| crystal | symmetry | case | theory | remark | result |
|---|---|---|---|---|---|
| underdense amorphous InGaZnO4 of density 5.53 g/cm³ | - | Zn atom (bonded to 4 O; 3.77 Å from the defect) at interstitial H (charge -1; as H on metal; nearest metals Ga at 1.6 Å, Zn at 2.0 Å, Ga at 2.6 Å, Zn at 3.1 Å and In at 3.2 Å) | LAK on r2SCAN geometries | such values missed their lab check; a learned potential made the glass; usually not the lowest form at this charge | electric quadrupole interaction constant C_Q(⁶⁷Zn) 14.2 MHz |
| SiH3(NiPr2) on hydroxyl-covered wurtzite ZnO (10-10) with μ1-OH, bridging OH and H2O densities of 3.0, 3.0 and 3.0 nm⁻², respectively | - | coverage 0.75 per nm², reacted: SiC6H18N (with H from the surface, on O), 1 Si-H bond opened and 1 N-H bond formed | r2SCAN+rVV10 | not checked against measurements; other products may be lower | energy change on reactive adsorption of the gas-phase molecule (negative if exothermic) -1.00 eV |
| gas-phase reaction Cu(hfac)(OH2) → Cu(hfac) + H2O | - | hfac: hexafluoroacetylacetonato | ωB97M(2)//PBE0-D3(BJ) | this method missed its lab check | BDE_298 88.9 kJ mol⁻¹ |
| 1T-HfTe2 | P-3m1 | r2SCAN structure | LAK | without dispersion, so weakly bound layers or chains may lie too far apart; its Fermi surface is small, so slight doping could change this greatly; it has a gap, or nearly one, in some functional, so may be no metal; the lattice has imaginary phonons at 295 K in one or more functionals | Sharvin conductance per unit area through the (0001) plane 0.00609 ×10¹⁵ S/m²; Sharvin conductance per unit area through the (10-10) plane 0.0170 ×10¹⁵ S/m²; Sharvin conductance per unit area through the (11-20) plane 0.0170 ×10¹⁵ S/m²; Sharvin conductance per unit area through the (10-11) plane 0.0156 ×10¹⁵ S/m² |
| wurtzite Ga0.75Sc0.25N with 8.33% B on the cation sublattice | - | zero stress, one Ga32Sc12B4N48 special quasirandom structure (SQS), single-domain | PBEsol | the same calculation in r2SCAN+rVV10 missed its lab check | d33 9.3 pm/V; d31 -3.7 pm/V; d15 -3.4 pm/V; film piezoelectric modulus d33,f under substrate clamping, along c 6.11 pm/V |
| Cl on O's site in amorphous In-Ga oxide (In:Ga = 1:2) | - | at an O site originally bonded to Ga at 1.87 Å, Ga at 1.88 Å, Ga at 2.04 Å | r2SCAN | a learned potential made the glass; not checked against measurements; one site in one model | (+1/-1) level's depth below the conduction band minimum -0.91 eV |
| fluorite CaF2 | - | phosphorus dopant on a calcium site (P_Ca) | r2SCAN with HSE06 band edges | an unsure finite-size correction; the host's gap may be too narrow | (+3/+1) level relative to the valence band maximum 3.93 eV; (+3/+1) level's depth below the conduction band minimum 5.51 eV |
| gaseous IrI | - | name: iridium monoiodide | CCSD(T)//ωB97X-D3(BJ) | not checked against measurements; includes a large, rough spin-orbit shift; spin-contaminated; probably a little low, as the bonds to iodine come out too short | vertical EA 1.87 eV |